[DFT (r2SCAN)] MnAgAuGa [P-4m2]: bulk resistivity times mean free path along the axis where the product is largest = 55.1 ×10⁻¹⁶ Ω m²
[DFT (r2SCAN)] SrMnGe3 [P63/mmc]: bulk resistivity times mean free path along the axis where the product is largest = 32.0 ×10⁻¹⁶ Ω m², current spin polarisation P = 15 %
[r2SCAN+rVV10] Ac2Ga2S [R-3m]: bulk resistivity times mean free path along the axis where the product is largest = 35.7 ×10⁻¹⁶ Ω m²
[DFT (r2SCAN)] Ca3Au8Sb [R3m]: bulk resistivity times mean free path along the axis where the product is largest = 38.7 ×10⁻¹⁶ Ω m²
[DFT (r2SCAN)] Pd6Sn2S [P-62m]: bulk resistivity times mean free path along the axis where the product is largest = 20.2 ×10⁻¹⁶ Ω m²
[DFT (r2SCAN)] LaCu9Ag2 [R-3m]: bulk resistivity times mean free path along the axis where the product is largest = 16.8 ×10⁻¹⁶ Ω m²
[DFT (r2SCAN)] Hf9Mo4B [P63/mmc]: bulk resistivity times mean free path along the axis where the product is largest = 41.3 ×10⁻¹⁶ Ω m²
[DFT (r2SCAN)] HfZr3Nb8 [R3m]: bulk resistivity times mean free path along the axis where the product is largest = 9.70 ×10⁻¹⁶ Ω m², current spin polarisation P = 0.0 %
[DFT (r2SCAN)] La2Pt4GeAs3 [P-4m2]: bulk resistivity times mean free path along the axis where the product is largest = 34.1 ×10⁻¹⁶ Ω m²
[DFT (r2SCAN)] CrFe14Al [P4/mmm]: bulk resistivity times mean free path along the axis where the product is largest = 14.2 ×10⁻¹⁶ Ω m², current spin polarisation P = 67 %
[DFT (r2SCAN)] MnCu4 [I4/m]: bulk resistivity times mean free path along the axis where the product is largest = 9.25 ×10⁻¹⁶ Ω m², current spin polarisation P = 54 %
[DFT (r2SCAN)] ordered Ag2In0.5Ga0.5 [Cmcm]: bulk resistivity times mean free path along the axis where the product is largest = 19.5 ×10⁻¹⁶ Ω m²
[DFT (r2SCAN)] Sc3BBi [Cmmm]: bulk resistivity times mean free path along the axis where the product is largest = 39.8 ×10⁻¹⁶ Ω m², current spin polarisation P = 26 %
[DFT (r2SCAN)] BaRhPdSb2 [P4/nmm]: bulk resistivity times mean free path along the axis where the product is largest = 33.7 ×10⁻¹⁶ Ω m²
[DFT (r2SCAN)] Ca2RhGa3 [R-3m]: bulk resistivity times mean free path along the axis where the product is largest = 15.5 ×10⁻¹⁶ Ω m²
[r2SCAN+rVV10] ordered Sr0.5Ca0.5SbAs [Pm]: bulk resistivity times mean free path along the axis where the product is largest = 120 ×10⁻¹⁶ Ω m²